Computed values

r2SCAN+rVV10 run on Cs4CaSn3Br12 [Im-3m] finished: valence-band separation E_v1 − E_v2 = 1.45 eV
r²SCAN run on Ca5Sn2P6 [Pbam] finished: valence-band separation E_v1 − E_v2 = 0.00 eV
r²SCAN run on BaHf(PO4)2 [C2/m] finished: valence-band separation E_v1 − E_v2 = 0.01 eV
r2SCAN+rVV10 run on barium silver phosphide (BaAgP) [P2_13] finished: valence-band separation E_v1 − E_v2 = 0.00 eV
r2SCAN+rVV10 run on SbPCl4F6 [P4/n] finished: valence-band separation E_v1 − E_v2 = 0.00 eV
r2SCAN+rVV10 run on lanthanum silver selenide (LaAgSe2) [R-3m] finished: valence-band separation E_v1 − E_v2 = 0.18 eV
r²SCAN run on strontium palladium titanium oxide (Sr2PdTiO6) [I4/m] finished: valence-band separation E_v1 − E_v2 = 0.00 eV
r²SCAN run on calcium zinc hafnium nitride (CaZnHf2N4) [Cmcm] finished: valence-band separation E_v1 − E_v2 = 0.01 eV